Calculated properties

1. reaction Rh(C2H4)2(acac)* → Rh(CH3C(O)CHC(CH2)O)(C2H4)2* + H* on Rh(211) precovered with 5.6 Al per nm², 1.78 nm² cell, acac: acetylacetonate: rev-vdW-DF2 (remark: this method missed its lab check on clean surfaces' barriers; it may split as it lands) activation barrier from the adsorbed reactant 0.37 eV
2. reaction Ru(EtCp)(dmpd)* → Ru(EtCp)* + dmpd* on Ru(10-15) precovered with 5.9 CO per nm², 1.69 nm² cell, dmpd: 2,4-dimethylpentadienyl: r²SCAN+rVV10//rev-vdW-DF2 (remark: the same calculation in rev-vdW-DF2 missed its lab check on clean surfaces' barriers; the barrier may be too high, as the path starts above the reactants' lowest state; only an estimate, as no saddle converged) activation barrier from the adsorbed reactant 0.50 eV
3. Cl transfer from adsorbed SiCl₃I to the Ni/Si-terminated NiSi(010) surface (unit cell with b < a < c) to give SiCl₂I* and Cl*: r²SCAN+rVV10//rev-vdW-DF2 (remark: the same calculation in rev-vdW-DF2 missed its lab check; only an estimate, as no saddle converged) activation barrier from the adsorbed reactant 0.19 eV, energy of the transition state relative to the gas-phase reactant -0.49 eV
4. (MeCp)ad → cyclo[C(CH₂)CHCHCHCH]ad + Had on Ir(100): optB88-vdW//rev-vdW-DF2 (remark: the same calculation in rev-vdW-DF2 missed its lab check) activation barrier from the adsorbed reactant 0.62 eV
5. SiH₃CH₃(ads) → CH₃(ads) + SiH₃(ads) on Si-terminated TiSi₂(111) (C54 phase) precovered with 4.4×10¹⁴ CH₃CH(CH₃)O per cm², in-plane cell area 1.36 nm²: r²SCAN+rVV10//rev-vdW-DF2 (remark: the same calculation in rev-vdW-DF2 missed its lab check on clean surfaces' barriers; the surface itself rearranges; the layer rearranges into a lower form than its reference; an adsorbed state may be short-lived; the layer has a lower arrangement that the search missed; counts from the reactant's rearranged layer; the top may be too high, as its layer is in a higher form than the reactant's; the search may have missed a lower arrangement of the layer) activation barrier from the adsorbed reactant 2.01 eV
6. surface reaction CH₃CH(CH₃)OH_ads → CH₃CH(CH₃)O_ads + H_ads on Mo(110) with 2.9 × 10¹⁴ cm⁻² of preadsorbed (CH₃)₃CN, in-plane cell area 1.75 nm²: RPBE//rev-vdW-DF2 (remark: the reactant is unbound in this method, so this means little) activation barrier from the adsorbed reactant 0.52 eV
7. the reaction SiH2I2* → SiHI2* + H* on Si-terminated tetragonal MoSi2(112) precovered with 8.1 Cl per nm², 1.24 nm² cell: rev-vdW-DF2 (remark: this method missed its lab check on clean surfaces' barriers; the surface itself rearranges; the layer has a lower arrangement that the search missed; the layer rearranges into a higher form than its reference, and a lower one may exist; may include a further rebuilding of the surface) activation barrier from the adsorbed reactant 2.15 eV
8. reaction SiH3Cl* → SiH3* + Cl* on Si-terminated IrSi(011) (axes b < a < c) precovered with 8.9 Cl per nm², in-plane cell area 1.57 nm²: rev-vdW-DF2 (remark: this method missed its lab check on clean surfaces' barriers; the layer rearranges into a higher form than its reference, and a lower one may exist) activation barrier from the adsorbed reactant 1.74 eV, reverse activation barrier from the separately adsorbed products 2.30 eV, energy of the transition state relative to the gas-phase reactant 1.48 eV
9. dissociation of adsorbed AlH(CH₃)₂ into adsorbed AlH(CH₃) and CH₃ on Al-terminated RuAl(100) with 22.3 preadsorbed Ru atoms per nm², in-plane cell area 1.07 nm²: rev-vdW-DF2 (remark: this method missed its lab check on clean surfaces' barriers; a bond is so stretched that an adsorbate may be little more than its pieces; the program warned about an electronic state; an adsorbed state may be short-lived; it may split as it lands; the layer has a lower arrangement that the search missed; the layer is metastable; further bonds break past the saddle) activation barrier from the adsorbed reactant 0.08 eV
10. reaction Al(EtCp)(CH3)2* → Al(EtCp)(CH3)* + CH3* on Al-terminated NiAl(100): optB88-vdW//rev-vdW-DF2 (remark: the same calculation in rev-vdW-DF2 missed its lab check; an adsorbate's ring lies on the surface, and has nearly left its metal) activation barrier from the adsorbed reactant 0.48 eV
11. CH₃NCH₂CH(CH₃)O* → CH₃CHCH₂NCH₃* + O* on θ-CuAl₂(101) (Al/Cu-terminated): rev-vdW-DF2 (remark: this method missed its lab check) activation barrier from the adsorbed reactant 0.90 eV
12. CH₃NH* → CH₃N* + H* on Al/Cu-terminated η2-CuAl(001) (axes b < c < a): RPBE//rev-vdW-DF2 activation barrier from the adsorbed reactant 1.53 eV